Sn4Ir [#152] was studied in PET-OMat-S (machine-learned potential), where its lowest zone-centre optic mode frequency (negative when imaginary) equals 56.30 cm-1.
Within HSE06 hybrid DFT, Zr4N2O5 [#108] is found to have a lowest zone-centre optic mode frequency (negative when imaginary) of 131.1 cm-1.
CrFeSr2Se6 [#225] was studied in PET-OMat-S (machine-learned potential), where its lowest zone-centre optic mode frequency (negative when imaginary) equals -119.3 cm-1.
AgCd2InSe4 [I-42m] was studied in PET-OMAD-S+D3(BJ) (machine-learned potential), where its lowest zone-centre optic mode frequency (negative when imaginary) equals 30.07 cm-1.
Within MACE-MPA-0 (machine-learned potential), TiNi3Si2 [P-6m2] is found to have a lowest zone-centre optic mode frequency (negative when imaginary) of -162.0 cm-1.
V2NiSe6 [#12] was studied in rVV10, where its lowest zone-centre optic mode frequency (negative when imaginary) equals 63.04 cm-1.
Within rVV10, GaAuF5 [#85] is found to have a lowest zone-centre optic mode frequency (negative when imaginary) of 19.62 cm-1.
Within PET-OMAD-S (machine-learned potential), CsCl-type GaRu ((001) in-plane biaxial strain of -0.75%) is found to have a lowest zone-centre optic mode frequency (negative when imaginary) of 223.8 cm-1.
Within PET-MAD-S 1.6 (machine-learned potential), ordered Sn0.5Ge0.25Si0.25 [#160] is found to have a lowest zone-centre optic mode frequency (negative when imaginary) of 33.48 cm-1.
HfCa2O4 [#139] was studied in SevenNet-0 (machine-learned potential), where its lowest zone-centre optic mode frequency (negative when imaginary) equals -123.3 cm-1.
MgTaCo6 [P4/mmm] was studied in GGA-PBEsol, where its lowest zone-centre optic mode frequency (negative when imaginary) equals 127.4 cm-1.
Bi2PdBa [#63] was studied in PET-MAD-S 1.6 (machine-learned potential), where its lowest zone-centre optic mode frequency (negative when imaginary) equals 19.74 cm-1.